| Formula | Symmetry | Case | Method | Remark | Result |
|---|---|---|---|---|---|
| Li2Nb4O11 | C2/c | conduction electrons | HSE06 with spin–orbit coupling | - | maximum PF/τ at 900 K 27 ×10¹⁰ W/(m K² s) |
| WMoS4 | P-3m1 | conduction electrons | HSE06 with spin–orbit coupling | - | peak τ-scaled power factor σS²/τ at 300 K under the constraint abs(S) ≥ 100 μV K⁻¹ 12 ×10¹⁰ W/(m K² s) |
| CaSb2Te4 | R-3m | hole carriers | HSE06 with spin–orbit coupling | - | peak τ-scaled power factor σS²/τ at 900 K under the constraint abs(S) ≥ 100 μV K⁻¹ 13 ×10¹⁰ W/(m K² s) |
| MgZn4Te5 | P3m1 | hole carriers | r²SCAN with spin–orbit coupling | - | maximum PF/τ at 300 K 3.2 ×10¹⁰ W/(m K² s); maximum PF/τ at 600 K 9.2 ×10¹⁰ W/(m K² s) |
| NaZnAs | P4/nmm | hole carriers | HSE06 with spin–orbit coupling | - | peak τ-scaled power factor σS²/τ at 300 K under the constraint abs(S) ≥ 100 μV K⁻¹ 17 ×10¹⁰ W/(m K² s) |
| ZrCuSiP | P4/nmm | conduction electrons | r²SCAN with spin–orbit coupling | The undoped crystal's own electrons and holes change the coefficient by 10 μV/K or more up to 10²¹ per cm³ at 300 K, up to 10²¹ at 600 K and up to 10²¹ at 900 K, and the second set's often at heavier doping and lower temperature too. Those values hang on the overlap, and on giving electrons and holes the same relaxation time. r2SCAN can close a real gap. HSE06 gives these bands no gap | maximum PF/τ at 600 K 3.6 ×10¹⁰ W/(m K² s) |
| Cd5TeSe4 | P3m1 | hole carriers | r²SCAN with spin–orbit coupling | The undoped crystal's own electrons and holes change the coefficient by 10 μV/K or more up to 10¹⁹ per cm³ at 600 K and up to 10¹⁹ at 900 K, and the second set's often at heavier doping and lower temperature too. Those values, of which some even have their sign reversed, hang on the gap, and on giving electrons and holes the same relaxation time. r2SCAN usually makes a gap too narrow. HSE06 gives these bands a gap of 0.58 eV | peak τ-scaled power factor σS²/τ at 900 K under the constraint abs(S) ≥ 100 μV K⁻¹ 5.7 ×10¹⁰ W/(m K² s) |
| zinc sulfide | P3m1 | conduction electrons | HSE06 with spin–orbit coupling | - | maximum PF/τ at 300 K 1.8 ×10¹⁰ W/(m K² s); maximum PF/τ at 600 K 4.5 ×10¹⁰ W/(m K² s); maximum PF/τ at 900 K 8.3 ×10¹⁰ W/(m K² s) |
| Nd2O2(O2) | C2/m | conduction electrons | hybrid DFT (HSE06) | - | maximum PF/τ at 600 K 24 ×10¹⁰ W/(m K² s); maximum PF/τ at 900 K 43 ×10¹⁰ W/(m K² s) |
| Ca4Nb2O9 | P21/c | holes | r²SCAN with spin–orbit coupling | The holes are so heavy that they may hop rather than move in bands, which the calculation assumes | maximum PF/τ at 300 K 6.5 ×10¹⁰ W/(m K² s); maximum PF/τ at 600 K 6.8 ×10¹⁰ W/(m K² s); maximum PF/τ at 900 K 6.6 ×10¹⁰ W/(m K² s) |
| La4Ga2O9 cuspidine | - | hole carriers | hybrid DFT (HSE06) | The holes are so heavy that they may hop rather than move in bands, which the calculation assumes | maximum PF/τ at 300 K 5.2 ×10¹⁰ W/(m K² s); maximum PF/τ at 600 K 6.5 ×10¹⁰ W/(m K² s); maximum PF/τ at 900 K 6.6 ×10¹⁰ W/(m K² s) |
| Ge3As2Se6 | R-3m | conduction electrons | HSE06 with spin–orbit coupling | - | maximum PF/τ at 300 K 14 ×10¹⁰ W/(m K² s); maximum PF/τ at 600 K 43 ×10¹⁰ W/(m K² s); maximum PF/τ at 900 K 75 ×10¹⁰ W/(m K² s) |
| NaSbP2S6 | P21 | holes | HSE06 with spin–orbit coupling | - | maximum PF/τ at 300 K 8.7 ×10¹⁰ W/(m K² s); maximum PF/τ at 600 K 15 ×10¹⁰ W/(m K² s); maximum PF/τ at 900 K 18 ×10¹⁰ W/(m K² s) |
| L21 Ru2TiGe | - | conduction electrons | HSE06 with spin–orbit coupling | - | maximum PF/τ at 300 K 37 ×10¹⁰ W/(m K² s); maximum PF/τ at 600 K 85 ×10¹⁰ W/(m K² s); maximum PF/τ at 900 K 110 ×10¹⁰ W/(m K² s) |
| BaCu2O4 | I41/a | holes | HSE06 with spin–orbit coupling | - | maximum PF/τ at 300 K 21 ×10¹⁰ W/(m K² s); maximum PF/τ at 600 K 23 ×10¹⁰ W/(m K² s); maximum PF/τ at 900 K 23 ×10¹⁰ W/(m K² s) |
| Bi4SnTe7 | P-3m1 | electrons | HSE06 with spin–orbit coupling | - | peak τ-scaled power factor σS²/τ at 300 K under the constraint abs(S) ≥ 100 μV K⁻¹ 2.7 ×10¹⁰ W/(m K² s); peak τ-scaled power factor σS²/τ at 600 K under the constraint abs(S) ≥ 100 μV K⁻¹ 5.7 ×10¹⁰ W/(m K² s) |